Calculations on MgPbZn₂Se₂S₂ in Cm with HSE06 (remark: without LO-TO splitting) yield a highest zone-center phonon of 318 cm-1.